Calculated properties

Formula, Case, Theory, Remark, Sieving barrier relative to the upper-side physisorption well [eV]
one HF molecule on free-standing monolayer h-BN with a triangular 16-atom hole (ten B and six N) whose 12 rim atoms are replaced by O, "the relaxed defect's faces differ, one named the top side", HSE06-D3(BJ) on r²SCAN+rVV10 geometries, "r2SCAN+rVV10 missed its lab check on the few such cases measured; partly strain, at r2SCAN+rVV10's lattice constant", 0.095
one Ar guest atom on free-standing monolayer 1H-MoSe2 in which one Se of the top face is swapped for O, -, RPBE-D3(0) on r²SCAN+rVV10 geometries, "r2SCAN+rVV10 missed its lab check on the few such cases measured; bonds of the sheet break open; new bonds form within the sheet; assumes that the spin changes freely; partly strain, at r2SCAN+rVV10's lattice constant", 9.00